Computed values

Task: estimate the r2SCAN result for rhombohedral Sn<sub>2</sub>NaAs<sub>2</sub> (R-3m, no. 166) ((0001) plane strained biaxially by -1.5%).
Answer: N(E) within ~0.2 eV of E<sub>F</sub> 0.270 states/eV per atom, E<sub>strained</sub> − E<sub>unstrained</sub> 4.578 meV atom⁻¹ and average in-plane normal stress (+ tensile, − compressive) -1.917 GPa